Calculated properties

When initially bare wurtzite ZnO(101̄0) with 3.0 O per 100 Å² each replaced by 2 Br (1.34 nm² cell) is calculated with r2SCAN+rVV10 (remark: a rebuilt layer, which a real surface needn't reach), the valence band edge of the slab, referenced to the vacuum level is -6.54 eV and the E_CBM − E_vac of the slab is -5.15 eV. When C replacing O in α-Al₂O₃ (charge +1, spin 1/2, about C1 symmetry, nucleus: C with 1 O at 1.56 Å and 3 Al at 1.94 to 2.06 Å, part of the defect and with the most spin) is calculated with HSE06 (remark: this charge is never the stable one), the ¹³C isotropic hyperfine parameter a_iso is 57.9 MHz, the axial component b of the carbon-13 hyperfine tensor (A∥ = a + 2b) is 69.9 MHz, the site spin magnetisation (Voronoi-cell integration) is 0.680 electrons, the site-projected net spin of s character (PAW sphere) is 0.021 electrons and the p contribution to the site's PAW-sphere spin magnetisation is 0.374 electrons. When gaseous SeH(SH) (name: hydrido(sulfanyl)selenium) is calculated with ωB97X-D3(BJ), the center–ligand internuclear distance R(Se–H) is 1.468 angstrom, the Se–S distance is 2.183 angstrom and the θ(H–Se–S) is 97 °. When YNiIn [P6̄2m, hexagonal] (r2SCAN structure) is calculated with r2SCAN with spin–orbit coupling + Boltzmann transport with a constant relaxation time (remark: the same calculation in r2SCAN missed its lab check on Hall coefficients for a constant mean free path; so anisotropic that a polycrystal's value can lie far from the mean), the 295 K ordinary Hall coeff. (low field, B along a, − for electrons, + for holes) is 1.65 ×10⁻¹⁰ m³/C, the low-field ordinary Hall coeff. (295 K, B ∥ c, n-type negative) is 10.3 ×10⁻¹⁰ m³/C and the ordinary Hall coefficient R0 in the weak-field limit at 295 K, averaged over directions (negative for electron-like carriers) is 4.55 ×10⁻¹⁰ m³/C. When adsorbed AlCl₃ on 4H-SiC(0001̄):H with every surface C site bearing one H (coverage 1.02 per nm², intact) is calculated with HSE06-D3//r2SCAN+rVV10 (remark: not checked against measurements; counts from the monomer, though the vapour can be largely dimers), the energy of adsorption, negative when adsorption is favorable is -0.67 eV. We ran r2SCAN+rVV10 on the tetragonal P42/nmc phase of HfO₂ with Sc on 6.25% of the cation sublattice, 1.56% of O sites vacant for charge compensation and a further 3.12% vacant without compensation (stress-free, one quasi-random Hf30Sc2O61 cell) (remark: the tetragonal cell is distorted, and is tetragonal only on average) and found that its effective coordination number of scandium is 5.6, its mean interatomic distance from Sc to its bonded neighbors is 2.172 angstrom, its effective coordination number of hafnium is 6.5, its mean interatomic distance from Hf to its bonded neighbors is 2.131 angstrom, its effective coordination number of oxygen is 3.4 and its mean interatomic distance from O to its bonded neighbors is 2.134 angstrom. We ran LAK + Boltzmann transport on hcp Ru(11-20) with one adsorbed Ti atom per cell (80 Å² surface cell) (remark: the same calculation in r2SCAN missed its lab check) and found that its 1 − p, with p the Fuchs specularity parameter (0 for specular reflection) is 0.731, its ⟨Δρ·d⟩ per surface, average over current directions, thick film is 5.61 μΩ cm nm, its excess resistivity × film thickness per surface, thick-film limit, for current flow along [0001] is 3.05 μΩ cm nm, its excess resistivity × film thickness per surface, thick-film limit, for current flow along [11̄00] is 8.18 μΩ cm nm, its diffuse scattering cross-section per defect, σ_diff is 6.8 Å² and its increase in ρt over the clean surface, normalized to 1 defect per nm² is 0.53 μΩ cm nm. We ran scalar-relativistic r2SCAN on a single gas-phase pair of neutral H and Ta atoms (lowest electronic state found) and found that its energy of the next electron configuration found above the lowest at 0.3 Å separation is 0.45 eV, its energy of the next electron configuration found above the lowest at 0.35 Å separation is 0.32 eV, its energy of the next electron configuration found above the lowest at 0.4 Å separation is 0.11 eV, its energy of the next electron configuration found above the lowest at 0.45 Å separation is 0.08 eV, its energy of the next electron configuration found above the lowest at 0.5 Å separation is 0.30 eV and its energy of the next electron configuration found above the lowest at 0.6 Å separation is 0.02 eV. When Sc-doped wurtzite GaN with Sc on 8.33% of cation sites ((0001) film at -3% biaxial strain, one quasi-random Ga44Sc4N48 cell) is calculated with r2SCAN+rVV10 (remark: not checked against measurements), the cell length a is 3.109 angstrom and the c-axis lattice constant is 5.283 angstrom. When interstitial oxygen in a stack of amorphous SiO₂ sandwiched between Pt(111) electrodes (3.9 Å inside the electrode from interface 1, 9.9×10¹³ per cm²) is calculated with r2SCAN (remark: one site in one model; includes a wider rearrangement of the stack; only its sign was checked against measurements), the electron barrier shift (positive for an increase in effective work function) is -0.01 eV. We ran ωB97M-V//ωB97X-D3(BJ) on the gas-phase dissociative electron attachment e⁻ + Fe(OH)(Me-amd) → Fe(OH) + Me-amd⁻ (Me-amd: N,N'-dimethylacetamidinato) (remark: not checked against measurements; a ground state's spin is unsure) and found that its thermochemical reaction threshold ΔE(0 K) is 2.49 eV. When a Ge dangling bond back-bonded to three O atoms near the GeO₂/Ge(001) interface (3.7 Å into the amorphous GeO2 from interface 2, total charge 0, reaction: Ge-H + HF → Ge-F + H2) is calculated with HISS + transition-state theory with a kT/h prefactor (remark: one path at one site in one model; not checked against measurements), the log10 of the ZPE-corrected forward rate constant in s⁻¹ at 125 °C is -10.8, the log10 of the ZPE-corrected forward rate constant in s⁻¹ at 400 °C is -0.9, the zero-point-corrected log10 of the reverse reaction rate in s⁻¹ at 125 °C is -12.5 and the zero-point-corrected log10 of the reverse reaction rate in s⁻¹ at 400 °C is -1.9.